{"compound": "gas-phase reaction Ni(dmap)2 + H2O → Ni(OH)(dmap) + Hdmap", "system": "dmap: 1-dimethylamino-2-propoxo", "method": "ωB97M-V//PBE0-D3(BJ)", "remark": "not checked against measurements; unsure, as CCSD(T) disagrees; a ground state's spin is unsure", "ΔH(298 K) of reaction [kJ/mol]": 89.6, "Gibbs free energy change of the reaction at 298 K and 1 bar [kJ/mol]": 63, "Gibbs free energy change of the reaction at 500 K and 1 bar [kJ/mol]": 45, "Gibbs free energy change of the reaction at 700 K and 1 bar [kJ/mol]": 27}
{"compound": "gallium antimonide", "space_group": "F-43m, no. 216", "system": "90-degree Shockley partial, Burgers vector 1/6⟨112⟩, line along ⟨110⟩, glide plane (111), core structure: glide set, with the double-period reconstruction, dipole array with cores 21 Å apart", "method": "dielectric-dependent r2SCAN hybrid on r2SCAN geometries", "remark": "the same calculation in HSE06 missed its lab check", "E_HOMO − E_VBM(bulk) over both dislocation cores, with bulk Eg = 0.7 eV [eV]": 0.09, "energy of the lowest empty state with respect to the top of the bulk valence band, taken over both cores, at a bulk energy gap of 0.7 eV [eV]": 0.61}